Calculated properties

An O atom (bonded to 1 In, 2 Ga and 1 Zn at 1.87 to 2.27 Å) in non-crystalline InGaZnO4 (sample 6, generated by quenching, no defect introduced) was studied in r2SCAN with semicore states (remark: such values missed their lab check; a learned potential made the glass), where its quadrupole coupling C_Q of ¹⁷O equals 2.77 MHz.
rock salt AlN with Yb on 4.17% of the cation sites (stress-free, one quasi-random Al46Yb2N48 cell) was studied in LDA (remark: not checked against measurements), where its lattice constant a equals 4.053 Å.
Within rev-vdW-DF2//r2SCAN+rVV10, the reaction F* + H* → HF(g) (recombinative desorption) at an atom of a step's edge and the lower terrace's nearest (C-F and Si-H) on otherwise hydrogen-terminated 4H-SiC(0001) surface with steps one bilayer high (periodic surface cell, 2.62 nm²) (remark: r2SCAN+rVV10 missed its lab check on barriers) is found to have an activation barrier of 2.41 eV and a reverse barrier (from the adsorbed products) of 0.52 eV.
missing O atom with N added, near the boundary of amorphous Al2O3 on amorphous SiO2 (1.2 Å from interface 1 on the amorphous Al2O3 side) was studied in TASK (remark: one site in one model; shallow levels aren't counted; includes a wider rearrangement of the stack), where its stable charge with the Fermi level at the VBM of amorphous Al2O3 equals 2 e and its stable charge with the Fermi level at the CBM of amorphous Al2O3 equals -1 e.
The reaction Hf(NMe2)4 → Hf(NMe2)3* + NMe2* (Hf(NMe2)4 = tetrakis(dimethylamido)hafnium) at a full inhibitor layer of acetylacetone (enol) (bound by Hacac → C5H7O2* + ½ H2; 2.7 per nm²), less one molecule per cell, on clean (111) surface of copper (lateral cell area 1.48 nm², under 10 Pa of gas) was studied in transition-state theory on r2SCAN+rVV10 (remark: not checked against measurements; the inhibitors move aside, over an unknown barrier; the product can fall back, so it assumes a further step that takes 1 s; with estimated vibrations), where its log10 of the net rate per site in s⁻¹, ignoring competing reactions (150 °C) equals -16.2, its log10 of the net rate per site in s⁻¹, ignoring competing reactions (250 °C) equals -16.7 and its log10 of the net rate per site in s⁻¹, ignoring competing reactions (350 °C) equals -16.9.
the gas-phase dissociative ionization e⁻ + Si(CH2Ph)F3 → SiF3⁺ + CH2Ph + 2 e⁻ was studied in ωB97M-V//ωB97X-D3(BJ) (remark: not checked against measurements), where its thermochemical threshold energy at 0 K equals 12.84 eV.
Within ωB97X-D3(BJ), gaseous Cr(CO)2⁺ (sextet, cation of: dicarbonylchromium) is found to have a Cr-C distance (center to ligand) of 2.186 Å and a C-Cr-C angle of 180 degrees.
a two-atom system of uncharged Mo and Sn in free space (ΔE = E_pair − ΣE_atom, lowest electronic state identified) was studied in scalar-relativistic CCSD(T) (remark: not checked against measurements), where its interaction energy (0.9 Å apart) equals 368.6 eV, its interaction energy (1 Å apart) equals 237.4 eV, its interaction energy (1.1 Å apart) equals 157.2 eV, its interaction energy (1.2 Å apart) equals 105.2 eV, its interaction energy (1.3 Å apart) equals 70.70 eV and its interaction energy (1.4 Å apart) equals 47.63 eV.
Within optB88-vdW//r2SCAN+rVV10, butanal adsorbed on amorphous SiO2 surface with an OH density of 4.1 nm⁻² (simulation cell cross-section 1.45 nm²) (remark: not checked against measurements; one patch of a glass that a learned potential made; the slab has a lower form) is found to have a molecular adsorption energy (negative if bound) of -1.36 eV.
Within PBE0-D3(BJ), the gas-phase reaction Ti(NMe2)(OiPr)3 → Ti(NMe2)(OiPr)2 + OiPr is found to have a Ti-O distance to the leaving ligand in the reactant of 1.801 Å, a total Wiberg-Mayer bond order to the leaving ligand of 0.95, a relaxed force constant of the bond that breaks of 342 N/m, a Bader charge on the leaving ligand in the reactant of -0.59 e and an electronic dissociation energy to unrelaxed fragments of 468 kJ/mol.
Within LAK on r2SCAN geometries, an O atom (neighbours Zn at 1.99 Å (which has 5 O), Zn at 2.00 Å (4 O), Zn at 2.05 Å (4 O), In at 2.19 Å (5 O); 3.87 Å from the defect) at an O vacancy holding one H (charge 0; as H on metal; the missing O was bonded to 1 In and 3 Ga; nearest metals Ga at 1.7 Å, In at 2.2 Å, Ga at 2.3 Å, Ga at 2.4 Å and Ga at 3.0 Å) in amorphous InGaZnO_x (In/Ga/Zn molar ratio 1/3/2) (remark: a learned potential made the glass; this form is never the stable one in HSE06) is found to have a net s spin on the atom (in its PAW sphere) of 0.003 electrons and a net p spin on the atom (in its PAW sphere) of 0.041 electrons.
the gas-phase dissociative ionization e⁻ + WO2(NMe2)2 → WO2(NMe2) + NMe2⁺ + 2 e⁻ was studied in PBE0-D3(BJ)//ωB97X-D3(BJ) (remark: not checked against measurements; a ground state's spin is unsure; the ion is taken intact, though it has a lower isomer), where its thermochemical threshold energy at 0 K equals 12.46 eV.
the reaction CpH* → (Cp)* + H* on Si-terminated ZrSi2(021) (axes c < a < b) was studied in rev-vdW-DF2, where its C-H distance in the transition state (breaking bond) equals 1.41 Å, its magnitude of the transition state's imaginary frequency (rigid slab) equals 1040 cm-1, its net Bader charge on the adsorbate in the transition state equals -0.75 e and its zero-point correction to the forward barrier equals -0.18 eV.
Within HSE06-D3(BJ)//r2SCAN+rVV10 with a ωB97M-V cluster correction, the etch step (*N)2(*NH)Si(OH) + HF(g) → (*N)2SiF(OH)···*NH2 (HF adding across the Si-N back bond (to *NH)) on β-Si3N4(0001) with 6.0 OH and 6.0 NH per nm² (1.50 nm² cell) (remark: not checked against measurements; the surface is metastable, as it has a lower form) is found to have an adsorption energy before reaction (negative if bound) of -0.50 eV and a reaction energy (from the separated reactants to the product) of 0.45 eV.
aluminum at a Σ5 coincidence-site-lattice symmetric tilt boundary in fcc Ir, (310) plane and [001] tilt axis (occupying Ir lattice sites, 1.07 solutes per nm²) was studied in LAK + Landauer transport (remark: the same calculation in r2SCAN missed its lab check on pure metals' clean boundaries; may not be converged), where its specific resistance added to the clean boundary's equals 0.052 fΩ m², its specific resistance equals 0.872 fΩ m², its mean electron reflection probability equals 63.7 % and its Landauer conductance per area equals 0.7306 ×10¹⁵ S/m².
the surface step CH3NC* + O* → CH2NC* + OH* on the (0001) face of ruthenium was studied in harmonic transition-state theory on r2SCAN+rVV10//rev-vdW-DF2 (remark: the same calculation in rev-vdW-DF2 missed its lab check on barriers), where its log10 of the forward rate constant in s⁻¹ (200 °C, per site at unit coverages) equals -1.4, its log10 of the forward rate constant in s⁻¹ (300 °C, per site at unit coverages) equals 1.0, its log10 of the forward rate constant in s⁻¹ (400 °C, per site at unit coverages) equals 2.6 and its log10 of the backward rate constant in s⁻¹ (300 °C, per site at unit coverages) equals 7.6.
Within B2GP-PLYP-D3(BJ)//ωB97X-D3(BJ), the gas-phase dissociative ionization e⁻ + GeF4(NHMe2) → GeF4⁺ + HNMe2 + 2 e⁻ (remark: not checked against measurements) is found to have a thermochemical threshold energy at 0 K of 15.92 eV.
SiHN(CH3)2 on the mixed cobalt/silicon-terminated CoSi2 (110) surface was studied in rev-vdW-DF2 (remark: this method missed its lab check), where its formation energy (against CH4(g), NH3(g), SiH4(g) and H2(g)) equals 0.47 eV.
Aluminum-site germanium (GeAl) in zincblende aluminum arsenide in F-43m, #216 (most favourable atomic arrangement for each defect charge) was studied in DD-r2SCAN (remark: not checked against measurements), where its relaxation volume (charge +1, Fermi level at the valence band top) equals -0.3 Å³, its relaxation volume (charge +1, Fermi level at the conduction band bottom) equals -3.2 Å³, its slope of the formation energy with tensile biaxial strain in the (001) plane (charge +1, Fermi level at the valence band top) equals 1 meV/% and its slope of the formation energy with tensile strain under uniaxial stress along [110] (charge +1, Fermi level at the valence band top) equals 1 meV/%.
a 5-layer stack of MoS2 in AbA BcB AbA BcB CaC stacking (site letters run upward through the stack, cations lowercase and anions uppercase) was studied in r2SCAN+rVV10 (remark: not checked against measurements), where its conduction band minimum relative to the vacuum above (at K) equals -4.499 eV, its share of the conduction band minimum on layer 1 from the bottom equals 0.00 %, its share of the conduction band minimum on layer 2 from the bottom equals 0.00 %, its share of the conduction band minimum on layer 3 from the bottom equals 100 %, its share of the conduction band minimum on layer 4 from the bottom equals 0.00 % and its share of the conduction band minimum on layer 5 from the bottom equals 0.00 %.
Within LAK on r2SCAN geometries, P63mc 4H-SiC with 2.08% P occupancy of the C sublattice (1.0×10²¹ cm⁻³) (dopants: neutral and periodic, site: hexagonal, neighbors: 4 Si, lattice: undoped r2SCAN, site symmetry: 3m, SOC: off) (remark: the same calculation in HSE06 missed its lab check; another form is close in energy, and other methods may prefer it) is found to have a Fermi level above the valence band edge of 3.194 eV, an optical effective mass of the electrons of 0.458 m_e and a unscreened plasma energy of 1.74 eV.
Within r2SCAN+rVV10, a Wulff-shaped particle of tetragonal (P42/nmc) ZrO2 (bare, from bulk and surface energies alone) (remark: this method missed its lab check; rough under about 2 nm) is found to have an equivalent sphere diameter below which it is more stable than the monoclinic (P21/c) phase (at that phase's density) of 0.60 nm.
Within r2SCAN with a full core hole, an O atom (neighbours Zn at 2.05 Å (which has 4 O), In at 2.08 Å (5 O), In at 2.17 Å (6 O), In at 2.18 Å (6 O)) in amorphous InGaZnO_x (In/Ga/Zn molar ratio 5/1/6) (pristine, quenched model 1, 1 eV broadening, energies calibrated against the measured ZnO peak) (remark: not checked against measurements; a learned potential made the glass) is found to have a peak cross-section of the O K-edge absorption (1st of 2 peaks) of 0.89 Mb and a peak cross-section of the O K-edge absorption (2nd of 2 peaks) of 1.00 Mb.
TiO2 in the rutile structure with Pb on 1 of the Ti sites and F on 2 of the O sites in 8 formula units (most stable arrangement identified, unstressed, Imm2 (No. 44), ideal rutile frame with a ≤ b, mechanically clamped monodomain at 0 K) was studied in LDA (remark: the same calculation in r2SCAN+rVV10 missed its lab check; undoped rutile TiO2 comes out much too soft), where its lowest principal static permittivity equals 14.6, its middle principal static permittivity equals 32.1 and its highest principal static permittivity equals 48.9.